Computed values

## lead sulfide (P63/mmc, #194)
r2SCAN+rVV10 results
VB1–VB2 splitting: 2.02 eV

## RhPt2Cu (Cmmm)
DFT-HSE06 results
theoretical Eg: 0.0 eV

## KAmN4H8 (C2/c, #15)
DFT-r2SCAN results
hole mass 16° off the c-axis: 4.4 mₑ
hole effective mass at 16° from the normal to the bc plane: 22 mₑ
hole effective mass along [010]: 33 mₑ

## Y3RhO6 (R-3)
DFT-r2SCAN results
bulk/shear modulus ratio: 2.92
vl: 6.28 km/s
transverse wave speed cT: 3.05 km/s
mean acoustic wave velocity: 3.42 km/s
Debye characteristic temperature: 427 K
κph,min: 1.2 W/(m K)

## C12H13Cl3N4O (P-1, #2)
r2SCAN+rVV10 results
carbon 2p occupation number per atom: 2.7
occupied C 2p band center relative to the valence band maximum: -5.99 eV
hydrogen 1s occupation number per atom: 0.7
occupied H 1s band center relative to the valence band maximum: -6.43 eV
oxygen 2p occupation number per atom: 4.6
occupied O 2p band center relative to the valence band maximum: -4.64 eV

## Pd5Ge (Cmmm)
DFT-r2SCAN results
resistivity–mean free path product along the worst axis: 29.8 ×10⁻¹⁶ Ω m²

## K3LaF7 (Cm)
DFT-r2SCAN results
average partial charge on potassium by Bader partitioning: 0.90 e
average partial charge on lanthanum by Bader partitioning: 2.33 e
average partial charge on fluorine by Bader partitioning: -0.72 e

## C10H12N2O (P-1, #2)
r2SCAN+rVV10 results
nitrogen 2p occupation number per atom: 3.5
occupied N 2p band center relative to the valence band maximum: -5.24 eV

## Ba2RhZn2 (C2/m)
DFT-r2SCAN results
ε2^inter(3 eV): 7.3
ε2^inter(5 eV): 3.3

## Pt3CaP (I4mm, #107)
DFT-r2SCAN results
unscreened free-carrier plasma energy ħω_p: 3.88 eV
smallest principal Drude plasma energy ħω_p: 3.44 eV
energy of the lowest-lying plasmon: 15.08 eV
Q_LSP (−ε′/ε″) at 633 nm: 0.14
fraction of incident sunlight absorbed by an opaque specimen: 44 %
visible light transmission (VLT) through a 10 nm film: 28 %

## TmNpO4 (R-3m)
DFT-r2SCAN results
NN Np–O separation: 2.12 angstrom
NN Tm–O separation: 2.28 angstrom

## Sn2Rh2Ba (P21/c, #14)
DFT-r2SCAN results
resistivity–mean free path product along the worst axis: 53.5 ×10⁻¹⁶ Ω m²

## WAcTmO6 (P312, #149)
DFT-HSE06 results
remark: 4f levels left out
theoretical Eg: 4.7 eV

## Sn2Ni2Nd (I4/mmm, #139)
DFT-r2SCAN results
average partial charge on neodymium by Bader partitioning: 1.56 e
average partial charge on nickel by Bader partitioning: -0.49 e
average partial charge on tin by Bader partitioning: -0.29 e

## Cu2IrNi5 (Immm, #71)
DFT-r2SCAN results
formation energy per atom: 0.0 eV per atom

## CaSb3 (P-1)
r2SCAN+rVV10 results
N(EF) including spin-orbit coupling: 0.05 per eV per atom